[r2SCAN meta-GGA] GaN (P42/mnm): density = 5.84 g/cm³, energy above competing phases = 56 meV/atom, cohesive energy = 4.41 eV/atom; vs lab value: GaN (P63mc): density = 6.1 g/cm³ (298 K), cohesive energy = 4.48 eV per atom (printed per chemical bond, four bonds per atom pair)
[r²SCAN+rVV10] trigonal Ge3TeSe2 (P3m1, #156): density = 5.75 g/cm³, energy above competing phases = 55 meV/atom, cohesive energy = 3.48 eV/atom
[r²SCAN+U] rhombohedral CaTiO3 (R-3, #148): density = 3.72 g/cm³, energy above competing phases = 46 meV/atom; vs lab value: CaTiO3 (orthorhombic, Pnma): density = 4.1 g/cm³
[r2SCAN meta-GGA] Ni3Be2Zn (P4/mmm): density = 7.46 g/cm³, energy above competing phases = 2 meV/atom, cohesive energy = 4.23 eV/atom, states at Fermi level = 0.29 per eV per atom
[DFT (PBEsol)] orthorhombic BaCu4Te2 (Cmmm, #65): density = 7.53 g/cm³, energy above competing phases = 170 meV/atom, states at Fermi level = 0.23 per eV per atom
[r²SCAN+U] Pt2TiO6 (C2/m): density = 8.79 g/cm³, energy above competing phases = 35 meV/atom
[r²SCAN+rVV10] rhombohedral AlGe8As (R3m, #160): density = 4.99 g/cm³, energy above competing phases = 35 meV/atom, cohesive energy = 4.02 eV/atom
[r2SCAN meta-GGA] KGa5Te8 (P2): density = 4.90 g/cm³, energy above competing phases = 25 meV/atom, cohesive energy = 2.88 eV/atom
[r2SCAN meta-GGA] cubic CdTeSe (P213, #198): density = 6.31 g/cm³, energy above competing phases = 122 meV/atom, cohesive energy = 2.34 eV/atom
[r2SCAN meta-GGA] CaLaSiI3 (P3m1): density = 4.44 g/cm³, energy above competing phases = 16 meV/atom, cohesive energy = 3.96 eV/atom, states at Fermi level = 0.14 per eV per atom
[r²SCAN+rVV10] monoclinic CdZnInOF5 (P21/c, #14): density = 5.83 g/cm³, energy above competing phases = 52 meV/atom, cohesive energy = 3.89 eV/atom
[vdW-DF3-opt2] rhombohedral Ba3Al2Si3 (R32, #155): density = 3.75 g/cm³, energy above competing phases = 123 meV/atom, states at Fermi level = 0.43 per eV per atom